Simulation summary

crystal; case; method; remark; result
Ir(Me-amd)(CO)2 adsorbed on Ir(111) precovered with 6.2 CN per nm²; 1.61 nm² cell, Me-amd: N,N'-dimethylacetamidinate; optB88-vdW//rev-vdW-DF2; "the same calculation in rev-vdW-DF2 missed its lab check on clean surfaces; the layer rearranges into a higher form than its reference, and a lower one may exist; the search may have missed a lower arrangement of the layer"; adsorption energy, with more negative values meaning stronger binding -4.20 eV
clean β-Si₃N₄(0001) surface; "N atom (in C2H6N; bonded to 2 C, and to Si of the surface) of reacted Ti(NMe2)4 (split into C6H18N3Ti (on N and Si) and C2H6N (on Si)), coverage 0.67 per nm²"; PBEsol ΔSCF on r2SCAN+rVV10 geometries; "not checked against measurements; the surface is metastable, as it has a lower form; other products may be lower"; N 1s core-level shift with respect to N bound to 2 C and Ti in gaseous Ti(NMe2)4 0.99 eV
first intermediate of the wet-etch step in which aqueous HF breaks the Si-N bond of the silicon nitride cluster SiF₃-NHSi(NH₂)₃; "3 further explicit waters, etchant at 1 mol/L, associative path; at this point: adduct"; ωB97M-V/SMD//B3LYP-D4; -; "Si-N WBO (bond to leaving group) 0.75; IAO atomic charge at the Si centre 2.00 e; leaving-nitrogen IAO charge -1.20 e"
first transition state for Sc-O bond cleavage by F⁻ in the Sc₂O₃ cluster model ScCl₂(H₂O)-OSc(OH)₂(H₂O) in water; "3 further explicit waters, etchant at 1 mol/L, a path on which the metal first binds the new group; at this point: Sc-F forms"; B3LYP-D4/C-PCM; -; "r(Sc–O_leaving) 2.045 angstrom; absolute value of the imaginary frequency 106 cm⁻¹; d(Sc–F) of the forming bond 2.816 angstrom; attack angle relative to the bond to the leaving group 74 degrees"